First-principles data

[optB88-vdW//r2SCAN+rVV10] bare TiC(100) surface, reaction SiMe3(NMe2) → C5H14NSi* + H* (by C-H scission; SiMe3(NMe2) = (dimethylamino)trimethylsilane), 1.21 nm² cell (remark: not checked against measurements): reaction energy (from the separated reactants to the adsorbed products) = -0.14 eV
[r2SCAN+rVV10] a-Al2O3 (7.2 OH/nm²), reaction O-H* + WCl5 → O-WCl4* + HCl at a full inhibitor layer of acetic acid (bound by AcOH + OH* → C2H3O2* + H2O; 5.4 per nm²), less one molecule per cell,, 1.11 nm² cell (remark: not checked against measurements; one patch of a glass that a learned potential made; the reference layer relaxed to a lower form; the slab has a lower form): reaction energy (from the separated reactants to the separated products) = -0.26 eV
[RPBE//rev-vdW-DF2] isomerization of cyclic C(CC)CCHCHCH(ads) to CCHCHCHCCC(ads) over Al/Co-terminated CoAl (110) (remark: not checked against measurements): reaction energy (each species adsorbed separately) = 0.20 eV
[rev-vdW-DF2] the reaction W(Cp)* → W(cyclo[CCHCHCHCH])* + H* on W(110) (remark: this method puts whole depositions too far uphill): reaction energy (each species adsorbed separately) = -0.40 eV
[RPBE//r2SCAN+rVV10] F-covered Ru(0001) (1.0 F atoms per nm² on the terrace), etch step *RuF + *F → RuF2(g) (the Ru is an adatom, and takes F from the terrace), 1.01 nm² cell (remark: not checked against measurements; the open-shell product is less sure): reaction energy (to the separated products) = 3.31 eV, desorption energy of the gaseous product = 2.97 eV
[RPBE//rev-vdW-DF2] reaction Mo((CH3)3CN)(N(CH3)2)2* → Mo((CH3)3CN)(N(CH3)2)* + N(CH3)2* on Si-terminated Mo3Si(110) (remark: this method puts whole depositions too far uphill): reaction energy (each species adsorbed separately) = -0.52 eV
[optB88-vdW//rev-vdW-DF2] the reaction CH2NH* → CHNH* + H* on Ni/Si-terminated NiSi(010) (axes b < a < c) (remark: not checked against measurements): reaction energy (each species adsorbed separately) = 0.31 eV
[RPBE//rev-vdW-DF2] CH3C(C)N(ads) → CH2C(C)N(ads) + H(ads) on Al-terminated Al3Ta(110) (remark: not checked against measurements): reaction energy (each species adsorbed separately) = 0.97 eV
[RPBE//rev-vdW-DF2] the reaction Ta(N(CH3)2)3(NH2)* + H* → Ta(N(CH3)2)2(NH2)* + HN(CH3)2* on N-terminated ε-TaN(10-11) (remark: this method puts whole depositions too far uphill): reaction energy (each species adsorbed separately) = -0.21 eV
[optB88-vdW//rev-vdW-DF2] the reaction NH* → H* + N* on Si-terminated Mo5Si3(110) (remark: not checked against measurements): reaction energy (each species adsorbed separately) = 0.22 eV
[rev-vdW-DF2//r2SCAN+rVV10] a-HfO2 (6.7 OH/nm²), reaction [C5H7O2]* + Hf(OtBu)4 → OtBu* + [C5H7O2]Hf(OtBu)3* (Hf(OtBu)4 = tetrakis(tert-butoxo)hafnium) at a full inhibitor layer of acetylacetone (enol) (bound by Hacac + OH* → C5H7O2* + H2O; 3.3 per nm²), 1.19 nm² cell (remark: not checked against measurements; a product has no bond to the surface, and might desorb; one patch of a glass that a learned potential made): reaction energy (from the separated reactants to the adsorbed products) = -0.73 eV
[HSE06-D3(BJ)//r2SCAN+rVV10] H-terminated Si(001)-(2×1) except at the reaction site, reaction GeH3* + H* → GeH2* + H2(g) (elimination from an adsorbed fragment; the group's H leaves with the other site's H, and its Ge atom bonds to that site) at the two atoms of one dimer (Si-GeH3 and Si-H), 2.36 nm² cell (remark: not checked against measurements): reaction energy (to the separated products) = 1.35 eV, reaction energy (to the adsorbed products, before desorption) = 1.26 eV, desorption energy of the gaseous product = 0.09 eV
[RPBE//rev-vdW-DF2] reaction cyclo[C(CH2CH3)CH2CH2CHCH]* → EtCpH* + H* on Mo(110), EtCpH: 1-ethylcyclopentadiene (remark: not checked against measurements): reaction energy (each species adsorbed separately) = -0.52 eV
[RPBE//rev-vdW-DF2] the reaction Ru(Me-amd)2(CO)* → Ru(Me-amd)2* + CO* on Al-terminated RuAl(100), Me-amd: N,N'-dimethylacetamidinate (remark: this method puts whole depositions too far uphill): reaction energy (each species adsorbed separately) = 1.45 eV
[RPBE//rev-vdW-DF2] the reaction SiH4* + Br* → SiH3* + HBr* on Si-terminated ZrSi2(021) (axes c < a < b) (remark: not checked against measurements): reaction energy (each species adsorbed separately) = 0.66 eV
[r2SCAN+rVV10] beta-Si3N4 (0001) with 6.0 OH and 6.0 NH groups per nm², reaction O-H* + Ru(dmbd)(CO)3 → O-Ru(CO)3(dmbd·H)* (Ru(dmbd)(CO)3 = tricarbonyl(2,3-dimethylbutadiene)ruthenium), 1.50 nm² cell (remark: not checked against measurements; the slab has a lower form): reaction energy (from the separated reactants to the adsorbed products) = -0.49 eV
[rev-vdW-DF2] CH2CCCH2CHC* + O* → CH2CCCHCHC* + OH* step on the (211) surface of Ir (remark: not checked against measurements): reaction energy (each species adsorbed separately) = -0.04 eV
[HSE06-D3(BJ)//r2SCAN+rVV10] otherwise bare Si(001)-(2×1), reaction Cl* + H* → HCl(g) (recombinative desorption) at neighbouring atoms of two dimers in one row (Si-Cl and Sn-H), 2.36 nm² cell (remark: not checked against measurements; a state with two lone dangling bonds may have a lower, spin-polarized form): reaction energy (to the separated products) = 1.83 eV, reaction energy (to the adsorbed products, before desorption) = 1.75 eV, desorption energy of the gaseous product = 0.09 eV
[rev-vdW-DF2] the reaction CH3NH2* → CH3* + NH2* on Co(0001) (remark: not checked against measurements): reaction energy (each species adsorbed separately) = -0.20 eV
[optB88-vdW//rev-vdW-DF2] elementary step CH3CH2CH3* + * → CH3CH2CH2* + H* on Rh(111) (remark: not checked against measurements): reaction energy (each species adsorbed separately) = 0.23 eV
[rev-vdW-DF2 on r2SCAN+rVV10 geometries] amorphous Ga2O3, reaction Ga-O + H2O → Ga-OH + H-O of one molecule with one Ga-O bond, at one 1.79 Å bond picked for a low product, with the attacked Ga bonded to 4 O, and the leaving O to 2 Ga at an angle of 103° to the bond (remark: the same calculation in r2SCAN+rVV10 missed its lab check on reaction energies; a learned potential made the glass; other bonds change too; the search is unsure in glasses with a metal; the attacked bond doesn't fully break): reaction energy (from the free gas and the empty glass, negative if favourable) = -1.10 eV
[rev-vdW-DF2] the reaction RuH* → Ru* + H* on Ru/Si-terminated CsCl-type RuSi(110) (remark: this method puts whole depositions too far uphill): reaction energy (each species adsorbed separately) = 0.25 eV
[optB88-vdW//r2SCAN+rVV10] Cu native-oxide surrogate, Cu2O(100) with 5.6 bridging OH per square nanometer, reaction MoF6 → MoF5* + F*, 1.43 nm² cell (remark: not checked against measurements): reaction energy (from the separated reactants to the adsorbed products) = -0.88 eV
[rev-vdW-DF2] elementary reaction MoO2* → MoO* + O* on Si-terminated MoSi2(112) (tetragonal phase) at a preadsorbed Si coverage of 16.9 nm⁻², 1.24 nm² cell (remark: this method puts whole depositions too far uphill; the surface itself rearranges; the layer rearranges into a lower form than its reference; the layer has a lower arrangement that the search missed): reaction energy (each species adsorbed separately) = -0.03 eV